Simulation summary

We ran HSE06 hybrid DFT on an N atom (bonded to 3 Si at 1.75 to 1.77 Å; 3.6 Å from the defect's centre; 0.9 Å into the 4H-SiC from the interface) at interstitial H (charge -1; 3.8 Å into the 4H-SiC from the interface) in a stack of nitrided 4H-SiC(11-20)/SiO2 stack (remark: one small model of the interface) and found that its intrinsic-atomic-orbital (IAO) charge of N (ground state) is -1.09 e. When an N atom (bonded to 1 H at 1.02 Å and 2 Si at 1.72 to 1.75 Å; 2.5 Å from the defect's centre; 2.6 Å into the amorphous Si3N4 from the interface at the Ga face (0001) of GaN) at an N dangling bond (backed by two Si and one Ga) (charge 0; spin moment 1 μB; 1.1 Å into the amorphous Si3N4 from the interface at the Ga face (0001) of GaN) in a stack of Si3N4 on polar GaN surfaces is calculated with HSE06 hybrid DFT (remark: one small model of the interface), the intrinsic-atomic-orbital (IAO) charge of N (ground state) is -0.94 e. We ran HSE06 hybrid DFT on an added N atom (bonded to 2 In at 2.05 to 2.08 Å and 2 Hf at 2.08 to 2.16 Å; 0.2 Å into the amorphous In2O3 from the interface) at an O vacancy with 2 N in place of 2 O beside it (charge +5; spin moment 1 μB; 0.7 Å into the amorphous In2O3 from the interface) in a stack of a-HfO2/a-In2O3 stack (remark: one small model of the interface; includes a wider rearrangement of the stack; an unsure alignment; atoms move off their sites; the defect has rebonded away from its first site) and found that its intrinsic-atomic-orbital (IAO) charge of N (ground state) is -0.92 e. We ran HSE06 hybrid DFT on an N atom (bonded to 4 Si at 1.79 to 1.93 Å; 4.4 Å from the defect's centre; 0.6 Å into the amorphous Si2N2O from the interface) at an N vacancy (charge +1; 3.2 Å into the amorphous Si2N2O from the interface) in a stack of Si2N2O/Si(001) stack (remark: one small model of the interface) and found that its intrinsic-atomic-orbital (IAO) charge of N (ground state) is -1.05 e.